With r2SCAN, we obtain for tin at the Σ5 (001) twist grain boundary in body-centered cubic molybdenum (one solute atom per 0.99 nm²) (remark: this method missed its lab check) an E_seg at the most favorable segregation site, relative to a substitutional site in bulk Mo (negative if bound) of -0.72 eV.